{"formula": "first intermediate of Si-N bond cleavage by HF2⁻ in the silicon nitride cluster model SiH(OH)2-NHSiH3 in aqueous solution", "case": "3 further explicit waters, etchant at 1 mol/L, associative path; at this point: adduct", "xc": "ωB97M-V/SMD//B3LYP-D4", "Wiberg bond order between the central Si and the leaving N": 0.71, "IAO partial charge of the central Si [e]": 1.62, "IAO partial charge of the leaving nitrogen atom [e]": -1.18, "Si–F Wiberg index for the newly created bond": 0.47}
{"formula": "FeSi-type RuSi", "case": "Br substitutional on Si (Br_Si)", "xc": "r²SCAN", "Bader charge on Br for defect charge state q = +1 [e]": -0.23, "Bader charge on Br for defect charge state q = 0 [e]": -0.25}
{"formula": "amorphous InGaZnO4", "case": "reaction In-O + H2O → In-OH + H-O of one molecule with one In-O bond, mean over 3 typical bonds", "xc": "rev-vdW-DF2 on r²SCAN+rVV10 geometries", "remark": "the same calculation in r2SCAN+rVV10 missed its lab check on reaction energies; a learned potential made the glass; the search is unsure in glasses with a metal; at some sites the attacked bond doesn't fully break; at some sites the search may have missed a lower form", "reaction energy relative to the gas-phase molecule and the pristine glass (negative = exothermic) [eV]": 0.97}
{"formula": "CH3CH2CH2CH(ads) → CH3CH2CH2C(ads) + H(ads) on Si-terminated C54-phase TiSi2(111)", "xc": "harmonic transition-state theory on rev-vdW-DF2", "remark": "this method missed its lab check on barriers", "200 °C forward rate constant, log10(k/s⁻¹)": 8.3, "300 °C forward rate constant, log10(k/s⁻¹)": 9.2, "400 °C forward rate constant, log10(k/s⁻¹)": 9.8, "lg(k_rev/s⁻¹) at 300 °C, site-normalised, unit coverages": 8.6}
{"formula": "dissociative electron ionisation of isolated Zr(NH2) (products: Zr, NH2⁺, 2 e⁻)", "xc": "r²SCAN-D4//ωB97X-D3(BJ)", "remark": "not checked against measurements; a ground state's spin is unsure; an atom's spin-orbit lowering may be too small", "thermochemical threshold Eth(0 K) [eV]": 15.03}
{"formula": "pristine iridium (111) substrate", "case": "surface Ir atom (bonded to 9 Ir, and to Zn of the adsorbate; level with the adsorbate-free surface's top heavy atom; one of 3 alike) beside reacted ZnEt2 (split into C2H5Zn (on Ir) and C2H5 (on Ir)), surface concentration Γ = 0.98 nm⁻²", "xc": "r²SCAN+rVV10", "remark": "other products may be lower", "d_min(Ir–Ir) [Å]": 2.69, "longest Ir–Ir bond length [Å]": 2.75, "substrate–adsorbate bond distance d(Ir–Zn) [Å]": 2.58}
{"formula": "bcc W(100) surface with one H adatom per surface cell", "case": "surface unit cell of area 161 Å²", "xc": "PBEsol + Boltzmann transport", "remark": "the same calculation in r2SCAN missed its lab check; the bare face reconstructs in this cell", "fraction of drift momentum lost in surface scattering, 1 - p (0 if specular)": 0.551, "thickness-normalized surface resistivity contribution, Δρ·t per surface, thick film [μΩ cm nm]": 9.53, "σ_diff per defect [Å²]": 11.6, "defect contribution to resistivity times film thickness, relative to the clean surface and normalized to 1 defect/nm² [μΩ cm nm]": 2.00}
{"formula": "free-standing Hf0.5Zr0.5O2 slab (parent phase: monoclinic P21/c, orientation: (-111), cation layers: 5)", "case": "Hf/Zr/Hf/Zr plane sequence, bare faces", "xc": "r²SCAN+rVV10", "remark": "not checked against measurements", "⟨d_bond⟩ in cation layer 1 from the surface (both faces averaged) [Å]": 2.114, "⟨d_bond⟩ in cation layer 2 from the surface (both faces averaged) [Å]": 2.134, "⟨d_bond⟩ in cation layer 3 from the surface (both faces averaged) [Å]": 2.133}
{"formula": "surface reaction Al(CH3)3(ads) + TiCl4(ads) → Al(CH3)3Cl(ads) + TiCl3(ads) on Al-terminated Al3Ti(110)", "xc": "harmonic transition-state theory on r²SCAN+rVV10//rev-vdW-DF2", "remark": "the same calculation in rev-vdW-DF2 missed its lab check on barriers; may include the slab's own magnetism; further bonds break past the saddle", "lg(k_rev/s⁻¹) at 300 °C, site-normalised, unit coverages": 5.3}
{"formula": "α-quartz SiO2", "sg": "P3_221, trigonal", "case": "O-C pair (O_i–C_Si), charge 0, C1 symmetry, local vibrational mode: the 3rd highest of 5, mainly a stretch of O-O, in a phonon gap", "xc": "PBEsol at r²SCAN's lattice", "remark": "its lab check passed, but had no case like this", "wave number within the harmonic approximation [cm^-1]": 946}
{"formula": "an interstitial N2 molecule in amorphous In-Ga-Zn oxide (In:Ga:Zn = 2:3:1)", "case": "at a site beside a void where it rests at charge 0 as an N2 molecule, with N bonded to no metal, and N bonded to no metal, Fermi level at the conduction band minimum, against N2 gas", "xc": "HSE", "remark": "a learned potential made the glass; not checked against measurements; without dispersion; one site in one model", "formation energy in charge state 0 [eV]": 0.21}
{"formula": "monoclinic HfO2", "sg": "P21/c", "case": "N on O's site next to Sr on Hf's site, charge +3, at a 3-fold site of O, C1 symmetry, local vibrational mode: the 2nd highest of 2, mainly a stretch of O-N", "xc": "RPBE at r²SCAN's lattice", "remark": "its lab check passed, but had no case like this", "wave number within the harmonic approximation [cm^-1]": 1115}
{"formula": "the aqueous cleavage of the Ge-O bond of GeCl2(OH)-OGeH3 (a cluster model of GeO2) by water", "case": "3 further explicit waters, in pure water, associative path", "xc": "LC-ωPBE-D3(BJ)/SMD//B3LYP-D4", "remark": "this method missed its lab check; in ωB97M-V/SMD it lies below a neighboring minimum, so is no barrier from that side", "G(TS3, H transfer) − G(isolated reactants) at 25 °C [kJ/mol]": 25.4}
{"formula": "amorphous indium-zinc oxide (1:1 In:Zn)", "case": "Zn atom (bonded to 4 O; 2.09 Å from the defect) at an O vacancy holding one H (charge +1; as H on metal; the missing O was bonded to 2 In and 1 Zn; nearest metals In at 2.0 Å, Zn at 2.1 Å, In at 2.2 Å, In at 3.1 Å and Zn at 3.7 Å)", "xc": "HSE06 on r²SCAN geometries", "remark": "such values missed their lab check; a learned potential made the glass", "QCC C_Q for Zn-67 [MHz]": -24.5}
{"formula": "gaseous Sn(iPr)", "case": "name: isopropyltin", "xc": "ωB97M-V//ωB97X-D3(BJ)", "Sn-centred 5p character of the orbital holding the additional electron in the structurally relaxed anion [%]": 98, "r_rms of the extra electron's orbital in the relaxed anion [Å]": 2.2}
{"formula": "pristine molybdenum (110) substrate", "case": "Cl atom (bonded to Si, and to Mo of the surface; one of 3 alike) of intact adsorbed SiCl4, surface concentration Γ = 0.89 nm⁻²", "xc": "r²SCAN on r²SCAN+rVV10 geometries", "remark": "at best metastable, as a reacted form is lower", "Bader charge on Cl in the ground state [e]": -0.76, "Bader charge on core-ionised Cl, counting the hole's positive charge [e]": -0.19, "change in adsorbate Bader electron population from the ground state to the core-hole state (overestimates electron transfer)": 0.66}